DFT results

amorphous Si3N4 film surface with NH2 and NH site densities of 4.3 and 4.3 nm⁻², respectively, dicarbonyl(methylcyclopentadienyl)(nitrosyl)molybdenum adsorbed, slab cell with a surface area of 1.16 nm²; r2SCAN+rVV10 (remark: one patch of a glass that a learned potential made; the slab has a lower form); minimum Mo(molecule)–H(surface) distance: 3.07 Å; net QTAIM (Bader) charge of the adsorbed species: -0.04 e
tetragonal P42/nmc ZrO2 with Ce substituting 6.25% of the cations, +2% biaxial strain relative to the polar phase's (001) plane, lowest-energy orientation for this phase, one Zr30Ce2O64 SQS cell; r2SCAN+rVV10 (remark: the tetragonal cell is distorted, and is tetragonal only on average); mean net Bader charge of Ce: 2.41 e; mean net Bader charge of Zr: 2.68 e; mean net Bader charge of O: -1.33 e
RhSi [Pnma, No. 62], silicon monovacancy (VSi); r2SCAN + transition-state theory with r2SCAN vibrations (remark: this method missed its lab check on diffusion in compounds); base-10 logarithm of the b-axis defect diffusivity in cm²/s at 300 °C: -10.1
vacant O site near the interface of (001)-oriented monoclinic HfO2 on amorphous SiO2, d = 2.0 Å from interface 1 into a-SiO2, local coordination 2 × Si; HISS (remark: one site in one model; a metastable level in HSE06; the same calculation in HSE06 missed its lab check); +2/+1 transition energy with respect to the valence-band top of monoclinic HfO2: 4.94 eV
gaseous La(SH)2, name: bis(sulfanyl)lanthanum; ωB97X-D3(BJ); stockholder (Hirshfeld) charge on La: 0.57 e; q_Hirshfeld per SH ligand: -0.28 e; Hirshfeld N_α − N_β for the La atom: 0.95; Hirshfeld spin population on each sulfanyl ligand: 0.02
wurtzite Al0.67Sc0.33N with Mg on 2.08% of the cation sites and O on 2.08% of the anion sites, stress-free, one quasi-random Al31Sc16MgN47O cell; DFT (PBEsol); κ_⊥ (static, perpendicular to c, fixed strain): 9.94; κ_33 (static, fixed strain): 14.10
slab model of the orthorhombic Pbcn HfO2 (110) surface (free-standing, 4 cation layers), indices defined for lattice constants 4.9, 5.7, 5.2 Å, nothing adsorbed; r2SCAN+rVV10 (remark: not checked against measurements); mean Bader charge of the cations in cation layer 1, counted inward from the surface and averaged over the two faces: 2.61 e; mean Bader charge of the cations in cation layer 2, counted inward from the surface and averaged over the two faces: 2.67 e
SiClI2(a) → SiClI(a) + I(a) on the Si-terminated (111) face of CoSi2; RPBE//rev-vdW-DF2; energy barrier for the surface reaction from the adsorbed initial state: 0.04 eV
adsorbed palladium cluster of 3 atoms on the clean Ta-terminated θ-TaN(0001) surface, lowest total energy among the structures sampled, no cluster-surface reaction; RPBE (remark: the same calculation in r2SCAN+rVV10 missed its lab check; this method wrongly makes the bulk metal magnetic); energy per atom relative to the bulk metal: -1.21 eV
amorphous In-Ga-Zn oxide (In:Ga:Zn = 10:1:1), O atom (neighbours In at 2.07 Å (which has 5 O), In at 2.14 Å (6 O), In at 2.15 Å (5 O), In at 2.19 Å (6 O)), defect-free, quenched sample 1; r2SCAN meta-GGA (remark: not checked against measurements; a learned potential made the glass); initial-state O 1s core-level binding energy shift relative to the O average in the defect-free film: -0.18 eV
amorphous InGaZnO_x (In/Ga/Zn molar ratio 1/1/4), Zn atom (neighbours O at 1.91, 1.95, 1.97 and 2.06 Å; H at 1.76 Å; nearest metal Ga at 3.08 Å; 1.76 Å from the defect) at interstitial H (charge 0; as H on metal; nearest metals Zn at 1.7 Å, Zn at 1.8 Å, Ga at 3.1 Å, Ga at 3.2 Å and Zn at 3.7 Å); r2SCAN meta-GGA (remark: a learned potential made the glass; the structure isn't a minimum in HSE06; this form is never the stable one in HSE06); s-orbital spin population in the atom's PAW sphere: -0.014 electrons; p-orbital spin population in the atom's PAW sphere: -0.008 electrons; atomic d spin population ρ_d within the PAW radius: 0.094 electrons
gas-phase oxidative addition of HCl to IrCl3 to form IrHCl4; ωB97M-V//ωB97X-D3(BJ) (remark: this method missed its lab check on activation energies; strong spin-orbit coupling is left out); ΔH‡ (298 K, triplet path, vs. separated reactants): 14.5 kJ mol⁻¹
pristine Ru(0001), Mo atom (in Cl3Mo; bonded to 3 Cl, and to 3 Ru of the surface) of the adsorbed product of the step MoCl4* → MoCl3* + Cl* (earlier: MoCl5 dissociates at its bond to Cl), adsorbate coverage of 0.99 per nm²; r2SCAN on r2SCAN+rVV10 geometries (remark: the product may have lower forms); ground-state Bader charge of Mo: 1.15 e; atoms-in-molecules (AIM) charge on Mo with the core vacancy present and its charge counted: 0.75 e; Bader electrons gained by the adsorbate upon core-hole creation (overestimates the charge transfer): 1.28
near-interface N dangling-bond defect (N bonded to two Si) with additional H in Si3N4/Si(001), 1.4 Å into the a-Si3N4 from interface 2; r2SCAN meta-GGA (remark: one site in one model; shallow levels aren't counted; a lower structure may be missing); Fermi-level-independent charge state within the band gap of Si: 0.00 e
alpha-quartz SiO2, copper-boron pair (Cu_i–B_Si), charge -1, spin 1/2, about C2 symmetry, nucleus: Cu with 2 O at 2.07 Å and 1 Si at 2.34 Å, part of the defect and with the most spin; HSE06 hybrid DFT (remark: not checked against measurements; this charge is never the stable one); copper-63 quadrupolar coupling constant: -31.0 MHz; asymmetry parameter η: 0.86
WO2Cl adsorbed on the Si-terminated (112) surface of tetragonal WSi2; r2SCAN+rVV10//rev-vdW-DF2 (remark: the same calculation in rev-vdW-DF2 missed its lab check); adsorption energy ΔE_ads (exothermic negative): -5.24 eV; formation energy ΔE_f with respect to solid tungsten and gaseous HCl, H2O and H2: -3.24 eV